{"formula": "B8LuRh8Y", "sg": "P-4m2, no. 115", "xc": "DFT-r2SCAN", "crystallographic density Dx [g/cm3]": 9.39, "decomposition energy (negative if stable) [meV atom⁻¹]": 24, "E_coh [eV atom⁻¹]": 6.27, "Fermi-level density of states [per eV per atom]": 0.45}
{"formula": "CuGeAsTe", "sg": "R3m", "xc": "DFT-r2SCAN", "crystallographic density Dx [g/cm3]": 5.73, "decomposition energy (negative if stable) [meV atom⁻¹]": 48, "E_coh [eV atom⁻¹]": 3.28, "Fermi-level density of states [per eV per atom]": 0.25}